Calculated properties

With PBEsol ΔSCF on r2SCAN+rVV10 geometries, we obtain for a surface Cu atom (bonded to 9 Cu, and to Cl and Al of the adsorbate; 0.1 Å above the adsorbate-free surface's top heavy atom) beside intact adsorbed AlMe2Cl on bare Cu(111) slab (coverage = 1.14/nm2) (remark: its lab check passed, but had no case like this) a Cu 2p3/2 binding energy (referenced to the Fermi level, calibrated to one measured line) of 932.70 eV and a Cu 2p3/2 core-level shift with respect to the substrate line of -0.11 eV.